Calculated properties

orthorhombic Ca1 In2 La1 Ni4 (Pmm2), neutral La vacancy (V<sub>La</sub>), supercell size: 32 atoms / DFT (LDA) / average DOS within approximately ±0.4 eV of the Fermi level: 0.832 states/eV per atom
tetragonal Al3 Hf12 Sn1 (P4/mmm) / DFT-r2SCAN / average DOS within approximately ±0.4 eV of the Fermi level: 0.799 states/eV per atom
(10-10)-oriented trigonal Ga2 Ge1 Rh2 surface (P-3m1), 3.6 Å thick film / N12 / average DOS within approximately ±0.2 eV of the Fermi level: 0.672 states/eV per atom
monoclinic Cr2 O8 Rb1 Sc1 (C2/m), neutral Li interstitial defect (Li<sub>i</sub>), supercell size: 36 atoms / evGW@r2SCAN (remark: doubtful) / calculated largest gap near E<sub>F</sub>: 3.531 eV
NbTi5C6 (P-3m1), neutral C vacancy (site 2 of 3), 48-atom cell, from the pure elements / r2SCAN+D3(BJ) (remark: doubtful: it includes the strain energy of another functional's geometry) / defect formation enthalpy ΔH<sub>f</sub>: 1.31 eV
tetragonal In1 S4 Sc2 (I4<sub>1</sub>/amd), neutral In vacancy (V<sub>In</sub>), supercell size: 28 atoms, reference: pure elements / PET-MAD-S 1.6 (machine-learned potential) / defect formation enthalpy ΔH<sub>f</sub>: -0.61 eV
monoclinic Co1 Hf2 Si2 (C2/m) / DFT-PBEsol / lowest zone-center optical phonon frequency (negative if imaginary): 91.04 cm-1
(010)-oriented monoclinic Al1 Cd1 Cu1 Te3 surface (Cm), 4.3 Å thick film / DFT-PBEsol / calculated bandgap energy: 1.60 eV
hexagonal Ir1 Mg4 Pt1 Sn2 (P-6m2), substitutional Ni on the Ir site (Ni<sub>Ir</sub>), site fraction 1/4 / PET-OMat-S (machine-learned potential) / substitution energy: 0.77 eV
trigonal Al8 Y1 Zr3 (P3m1), substitutional Ti on the Zr site (Ti<sub>Zr</sub>) (next to 12 Al, 3 Y and 1 Zr), doped with 16.7% titanium / DFT-r2SCAN / average DOS within approximately ±0.4 eV of the Fermi level: 0.405 states/eV per atom
orthorhombic As3 Ga4 N1 (Amm2), neutral Li interstitial defect (Li<sub>i</sub>), supercell size: 32 atoms / SG4 / average DOS within approximately ±0.4 eV of the Fermi level: 0.129 states/eV per atom
TlFeBr4 (Pnna), (001) surface, 15.2 Å film / DFT-PBEsol (remark: not the ground state) / E<sub>vac</sub> − E<sub>CBM</sub>: 5.70 eV
monoclinic Al7 Hf3 Pd2 (C2/m) / DFT-PBEsol (remark: doubtful: it relaxed to a cell whose proportions differ from the given one's by over 8%) / average DOS within approximately ±0.4 eV of the Fermi level: 0.301 states/eV per atom
cubic Ba2 Ir3 O9 (I23), substitutional H on the O site (H<sub>O</sub>) (site 2 of 2), site fraction 1/18 / DFT-r2SCAN / average DOS within approximately ±0.4 eV of the Fermi level: 0.465 states/eV per atom
(010)-oriented monoclinic As1 Sc3 Se2 surface (C2/m), 5.7 Å thick film / DFT-r2SCAN / average nearest-neighbour interatomic distance: 2.672 Å / separation of the film's two opposite outermost atomic planes: 4.130 Å / minimum atomic pair distance r<sub>min</sub>: 2.594 Å
NbNiSi2 (P4/nmm), (100) surface, 5.3 Å film / TM / total magnetic moment per atom: 0.00 μ_B/atom